DFT results

crystal & space group & system & functional & remark & result \\
\hline
AuK$_{3}$O$_{2}$Rb$_{2}$Te & #25 & - & SevenNet-0 (machine-learned potential) & - & bulk modulus 21 GPa \\
La$_{3}$N$_{3}$O$_{4}$Si$_{2}$ & #119 & - & MACE-MPA-0 (machine-learned potential) & - & volume 12.0 Å³ per atom \\
Al$_{3}$Fe$_{4}$ & #139 & +3% [001] uniaxial strain & r2SCAN meta-GGA & - & theoretical band gap 0.00 eV \\
C$_{2}$MgMnO$_{6}$ & #148 & - & M08-SO & - & net magnetic moment 0.50 μB per atom \\
CoCu$_{4}$In & #216 & - & LDA+SOC & not the ground state & net magnetic moment 0.13 μB per atom \\
Zn2Ga3AlO8 & R-3m & +1.5% biaxial strain in the (0001) plane & DD-RSH-CAM & - & theoretical band gap 6.26 eV \\
Cl$_{2}$Cu$_{3}$IN & #6 & - & MACE-MPA-0 (machine-learned potential) & - & bulk modulus 20 GPa \\
AsGa$_{4}$In$_{3}$P$_{6}$ & #160 & +3% biaxial strain parallel to (0001) & HSE06 hybrid DFT & - & strain normal to the (0001) plane -1.389 % \\
As$_{7}$BGa$_{5}$In & #160 & +3% [0001] uniaxial strain & HSE06 hybrid DFT & - & volume 22.8 Å³ per atom \\
AuCdNi$_{2}$ & #123 & -1% [100] uniaxial strain & r2SCAN meta-GGA & - & lowest optical phonon at the zone centre (negative if imaginary) 90.86 cm⁻¹ \\
Cu$_{2}$LaMg & #225 & - & DFT (PBEsol) & - & formation energy -0.11 eV per atom \\
Ta2SiGe & Amm2 & - & PET-OMAD-S (machine-learned potential) & - & bulk modulus 184 GPa \\